Calculated properties

FeNi6 in Immm was studied in r2SCAN meta-GGA, where its N(E) within ~0.4 eV of E_F equals 0.957 states/eV per atom, its DOS spin polarization near E_F equals -71.03 % and its max. atomic spin moment m_s equals 2.959 Bohr magnetons. Within r2SCAN+SOC, Ba3MgY3Se8 in R-3m, no. 166 is found to have a N(E) within ~0.4 eV of E_F of 0.215 states/eV per atom.